Compound; Symmetry; Case; Theory; Remark; Result
CuAgN; P63/mmc, no. 194; started as P63/mmc; PBEsol; -; "lattice parameter a 3.241 Å; c-axis lattice parameter 8.235 Å; mass density 8.218 g/cm³; average distance from each atom to its closest neighbor 2.175 Å; shortest Ag nearest-neighbor distance 2.782 Å"
TaNaS3; R3c, no. 161; -; PBEsol; -; atomic volume 20.8 Å^3/atom
HfMgCu2O4; P-3m1, no. 164; -; revPBE; doubtful: it includes the strain energy of another functional's geometry; enthalpy of formation -1.59 eV per atom
RuCuGa4; Pmmm; +0.75% biaxial strain in the (001) plane; PBE; -; mean density of states in a window of roughly ±0.2 eV centred on E_F 0.354 states/eV per atom